Q: What does transition-state theory on optB88-vdW//r2SCAN+rVV10 give for (1-ethyl-1,4-cyclohexadiene)(ethylbenzene)ruthenium adsorbed on a full inhibitor layer of pyridine (bound by pyridine → C5H4N* + ½ H2; 4.7 per nm²), less one molecule per cell, on clean Cu(111) (at a gas pressure of 10 Pa, in a 1.48 nm² simulation cell) (remark: not checked against measurements; with estimated vibrations)?
A: The log10 of the equilibrium fractional coverage by the intact molecule at 250 °C, ignoring reactions is -4.9.

Task: estimate the transition-state theory on r2SCAN+rVV10 result for MoCl5 adsorbed on a full inhibitor layer of (dimethylamino)dimethyl(octyl)silane (bound by SiMe2(nOct)(NMe2) → SiC12H28N* + ½ H2; 2.6 per nm²) on bare Mo(110) (1.54 nm² cell, gas at 10 Pa) (remark: not checked against measurements; each molecule is taken to wait as the bound ion; the adsorbed precursor is ionized, so this holds only at about one per cell; with estimated vibrations).
Answer: log10 of the equilibrium fractional coverage by the intact molecule at 400 °C, ignoring reactions 0.0

Task: estimate the transition-state theory on r2SCAN+rVV10 result for tricarbonyl(trimethylenemethane)ruthenium adsorbed on a full inhibitor layer of butanethiol (bound by BuSH → C4H9S* + ½ H2; 6.1 per nm²) on clean W(110) (at a gas pressure of 10 Pa, in a 1.48 nm² simulation cell) (remark: not checked against measurements; with estimated vibrations).
Answer: log10 of the equilibrium fractional coverage by the intact molecule at 250 °C, ignoring reactions -11.3

Q: What does transition-state theory on HSE06-D3(BJ)//r2SCAN+rVV10 give for MoO2Cl2 adsorbed on rutile SnO$_{2}$(110) terminated by 4.7 terminal and 4.7 bridging OH groups per nm² (at a gas pressure of 10 Pa, in a 1.29 nm² simulation cell) (remark: not checked against measurements; sensitive to the slab's thickness)?
A: The log10 of the equilibrium fractional coverage by the intact molecule at 250 °C, ignoring reactions is -3.4.

Q: What does transition-state theory on r2SCAN+rVV10 give for RuO4 adsorbed on a full inhibitor layer of diethyl sulfide (bound by Et2S → C2H5S* + C2H5*; 2.5 per nm²), less one molecule per cell, on clean Ru(0001) (at a gas pressure of 10 Pa, in a 1.57 nm² simulation cell) (remark: not checked against measurements; a structure isn't fully relaxed; with estimated vibrations)?
A: The log10 of the equilibrium fractional coverage by the intact molecule at 250 °C, ignoring reactions is 0.0.

Q: What does transition-state theory on HSE06-D3(BJ)//r2SCAN+rVV10 give for HfCl4 adsorbed on a full inhibitor layer of butylphosphonic acid (bound by BuPO3H2 + OH* → PC4H10O3* + H2O; 1.4 per nm²) on amorphous WO$_{3}$ with 4.1 × 10¹⁴ OH/cm² (model of W native oxide) (at a gas pressure of 10 Pa, in a 1.46 nm² simulation cell) (remark: not checked against measurements; one patch of a glass that a learned potential made; the adsorbed precursor has a lower state, perhaps behind a barrier; with estimated vibrations)?
A: The log10 of the equilibrium fractional coverage by the intact molecule at 250 °C, ignoring reactions is -1.5.

Q: What does transition-state theory on rev-vdW-DF2//r2SCAN+rVV10 give for RuO4 adsorbed on Si(110), with one H on each top Si atom (1.25 nm² cell, gas at 10 Pa) (remark: not checked against measurements; a lower, reacted state exists; an electron probably moves on adsorption)?
A: The log10 of the equilibrium fractional coverage by the intact molecule at 250 °C, ignoring reactions is -8.6.

Q: What does transition-state theory on r2SCAN+rVV10 give for H2 adsorbed on hydroxylated monoclinic ZrO2(-111), with 4.5 bridging OH per nm², carrying the product of O-H* + MoO2Br2 → O-MoO2Br* + HBr (1.33 nm² cell, gas at 10 Pa) (remark: not checked against measurements)?
A: The log10 of the equilibrium fractional coverage by the intact molecule at 250 °C, ignoring reactions is -7.8.

Q: What does transition-state theory on HSE06-D3(BJ)//r2SCAN+rVV10 give for isopropoxodimethylaluminium adsorbed on a full inhibitor layer of (dimethylamino)trimethylsilane (bound by SiMe3(NMe2) + H* → SiC3H9* + C2H7N; 2.7 per nm²) on a-Al$_{2}$O$_{3}$ with an OH site density of 7.2 sites/nm² (at a gas pressure of 10 Pa, in a 1.11 nm² simulation cell) (remark: not checked against measurements; one patch of a glass that a learned potential made; the slab has a lower form; with estimated vibrations)?
A: The log10 of the equilibrium fractional coverage by the intact molecule at 250 °C, ignoring reactions is -5.2.

Q: What does transition-state theory on r2SCAN+rVV10 give for TiBr4 adsorbed on a full inhibitor layer of aniline (bound by aniline → C6H6N* + ½ H2; 4.5 per nm²) on clean (100) surface of TiN (at a gas pressure of 10 Pa, in a 1.78 nm² simulation cell) (remark: not checked against measurements; with estimated vibrations)?
A: The log10 of the equilibrium fractional coverage by the intact molecule at 400 °C, ignoring reactions is -10.3.

Q: What does transition-state theory on r2SCAN+rVV10 give for MoO2Cl2 adsorbed on a full inhibitor layer of butanethiol (bound by BuSH → C4H9S* + ½ H2; 5.7 per nm²) on clean Ir(111) (at a gas pressure of 10 Pa, in a 1.59 nm² simulation cell) (remark: not checked against measurements; with estimated vibrations)?
A: The log10 of the equilibrium fractional coverage by the intact molecule at 400 °C, ignoring reactions is -8.6.

Task: estimate the transition-state theory on r2SCAN+rVV10 result for H2O adsorbed on a full inhibitor layer of acetic acid (bound by AcOH + OH* → C2H3O2* + H2O; 3.8 per nm²) on disordered RuO$_{2}$ adlayer on Ru(0001) with surface OH coverage of 3.8 per nm² (model of native RuOx on Ru) (at a gas pressure of 10 Pa, in a 1.57 nm² simulation cell) (remark: this method missed its lab check on layers' densities and losses; one patch of a glass that a learned potential made).
Answer: log10 of the equilibrium fractional coverage by the intact molecule at 250 °C, ignoring reactions -0.6

Task: estimate the transition-state theory on rev-vdW-DF2//r2SCAN+rVV10 result for B2H6 adsorbed on a-HfO$_{2}$ with an OH site density of 6.7 sites/nm² (at a gas pressure of 10 Pa, in a 1.19 nm² simulation cell) (remark: not checked against measurements; one patch of a glass that a learned potential made).
Answer: log10 of the equilibrium fractional coverage by the intact molecule at 250 °C, ignoring reactions -7.0

Q: What does transition-state theory on HSE06-D3(BJ)//r2SCAN+rVV10 give for H2O adsorbed on a full inhibitor layer of butyltrihydroxysilane (bound by Si(nBu)(OH)3 + NH2* → SiC4H11O3* + NH3; 3.4 per nm²) on a-Si$_{3}$N$_{4}$ with 4.3 NH$_{2}$/nm² and 4.3 NH/nm² (at a gas pressure of 10 Pa, in a 1.16 nm² simulation cell) (remark: r2SCAN+rVV10 missed its lab check on layers' densities and losses; one patch of a glass that a learned potential made; the slab has a lower form)?
A: The log10 of the equilibrium fractional coverage by the intact molecule at 250 °C, ignoring reactions is -8.1.

Q: What does transition-state theory on ωB97M-V//r2SCAN+rVV10 give for hydridodimethylaluminium adsorbed on a full inhibitor layer of (dimethylamino)trimethylsilane (bound by SiMe3(NMe2) + H* → SiC3H9* + C2H7N; 0.7 per nm²) on model SiOCH: methylated a-SiO$_{2}$, 2.8 Si-CH$_{3}$ nm⁻², 1.4 OH nm⁻² (at a gas pressure of 10 Pa, in a 1.45 nm² simulation cell) (remark: not checked against measurements; one patch of a glass that a learned potential made; the slab may have a lower form; with estimated vibrations)?
A: The log10 of the equilibrium fractional coverage by the intact molecule at 250 °C, ignoring reactions is -6.2.

Q: What does transition-state theory on HSE06-D3(BJ)//r2SCAN+rVV10 give for tetrakis(dimethylamido)hafnium adsorbed on a full inhibitor layer of (dimethylamino)trimethylsilane (bound by SiMe3(NMe2) + H* → SiC3H9* + C2H7N; 2.8 per nm²), less one molecule per cell, on hydroxylated wurtzite ZnO(0001), with 5.6 bridging OH per nm² (1.44 nm² cell, gas at 10 Pa) (remark: not checked against measurements; the polar slab has an unscreened field; with estimated vibrations)?
A: The log10 of the equilibrium fractional coverage by the intact molecule at 250 °C, ignoring reactions is -2.9.

Task: estimate the transition-state theory on HSE06-D3(BJ)//r2SCAN+rVV10 result for MoO2Cl2 adsorbed on a full inhibitor layer of (dimethylamino)trimethylsilane (bound by SiMe3(NMe2) + H* → SiC3H9* + C2H7N; 3.3 per nm²), less one molecule per cell, on Si$_{0.5}$Ge$_{0.5}$(100) with OH on the Si end and H on the Ge end of each dimer, placed on alternate sides of the row (at a gas pressure of 10 Pa, in a 1.22 nm² simulation cell) (remark: not checked against measurements; one random arrangement of the alloy; with estimated vibrations).
Answer: log10 of the equilibrium fractional coverage by the intact molecule at 400 °C, ignoring reactions -6.8

Task: estimate the transition-state theory on r2SCAN+rVV10 result for MoO2Cl2 adsorbed on a full inhibitor layer of aniline (bound by aniline → C6H6N* + H*; 3.6 per nm²), less one molecule per cell, on clean (111) face of CoSi$_{2}$ exposing a Si-Co-Si triple layer (at a gas pressure of 10 Pa, in a 1.10 nm² simulation cell) (remark: not checked against measurements; with estimated vibrations).
Answer: log10 of the equilibrium fractional coverage by the intact molecule at 400 °C, ignoring reactions 0.0

Q: What does transition-state theory on optB88-vdW//r2SCAN+rVV10 give for HfCl4 adsorbed on a full inhibitor layer of (dimethylamino)trimethylsilane (bound by SiMe3(NMe2) → SiC5H14N* + ½ H2; 2.0 per nm²) on clean Rh(111) (at a gas pressure of 10 Pa, in a 0.99 nm² simulation cell) (remark: not checked against measurements; it binds more strongly between the inhibitors; its electronic state is in doubt; r2SCAN+rVV10's magnetism here may be an artefact; with estimated vibrations)?
A: The log10 of the equilibrium fractional coverage by the intact molecule at 250 °C, ignoring reactions is -5.2.

Q: What does transition-state theory on r2SCAN+rVV10 give for H2 adsorbed on amorphous Ta2O5 with 4.7 OH per nm², carrying the product of O-H* + Ru(acac)3 → O-Ru(acac)2* + Hacac (1.27 nm² cell, gas at 10 Pa) (remark: not checked against measurements; a structure isn't fully relaxed; one patch of a glass that a learned potential made; the slab has a lower form)?
A: The log10 of the equilibrium fractional coverage by the intact molecule at 250 °C, ignoring reactions is -4.0.

Task: estimate the transition-state theory on ωB97M-V//r2SCAN+rVV10 result for HfCl4 adsorbed on a full inhibitor layer of ethanol (bound by EtOH + OH* → C2H5O* + H2O; 3.4 per nm²), less one molecule per cell, on a-MoO$_{3}$ with 4.1 OH/nm² (Mo native oxide model) (at a gas pressure of 10 Pa, in a 1.46 nm² simulation cell) (remark: not checked against measurements; one patch of a glass that a learned potential made; with estimated vibrations).
Answer: log10 of the equilibrium fractional coverage by the intact molecule at 250 °C, ignoring reactions -0.6

Q: What does transition-state theory on r2SCAN+rVV10 give for bis(ethylcyclopentadienyl)ruthenium adsorbed on a full inhibitor layer of aniline (bound by aniline → C6H6N* + H*; 2.7 per nm²) on bare NiSi(010), in the setting Pnma, whose b is the shortest axis (1.13 nm² cell, gas at 10 Pa) (remark: not checked against measurements; the slab has a lower form; with estimated vibrations)?
A: The log10 of the equilibrium fractional coverage by the intact molecule at 250 °C, ignoring reactions is -5.7.

Q: What does transition-state theory on r2SCAN+rVV10 give for tetrakis(dimethylamido)hafnium adsorbed on a full inhibitor layer of pyridine (bound by pyridine → C5H4N* + ½ H2; 4.2 per nm²), less one molecule per cell, on clean Pt(111) (at a gas pressure of 10 Pa, in a 1.67 nm² simulation cell) (remark: not checked against measurements; with estimated vibrations)?
A: The log10 of the equilibrium fractional coverage by the intact molecule at 250 °C, ignoring reactions is -6.7.